Calculated properties

At the GGA-PBEsol level, Sc2InAl3N6 (space group P-3m1) (+0.8% biaxial strain in the (0001) plane) shows an energy relative to the unstrained cell of 2.030 meV/atom and a mean in-plane stress, positive in tension of 4.233 GPa. At the BLYP level, rhombohedral PdSnTe2 (space group R-3m) shows a density of states within about 0.2 eV of the Fermi level of 0.686 states/eV per atom and a mean Fermi velocity of 7.098 10⁵ m/s. According to r²SCAN, tetragonal BaCu2As2 (space group P4/nmm) has a volume of 20 Å³ per atom. According to LDA (VWN), rhombohedral CoPt3Al4 (space group R3) (P = 6 GPa) has a density of states within about 0.2 eV of the Fermi level of 0.584 states/eV per atom.